DFT results

At the ωB97X-D3(BJ) level, gaseous WH3⁻ (quintet, anion of: tungsten trihydride) shows a shortest W–H bond length (central atom to ligand) of 1.788 Å, a longest center-to-ligand W–H distance of 1.875 Å, a smallest H–W–H bond angle of 90 degrees and a largest angle subtended at W by two H atoms of 135 degrees.
At the PBE0-D3(BJ) level, gaseous WH5 shows a shortest W-H distance, centre to ligand of 1.663 Å, a longest tungsten-hydrogen distance from centre to ligand of 1.717 Å, an IAO atomic charge at the W centre of 0.77 e and a Bader charge of the central W atom of 1.65 e.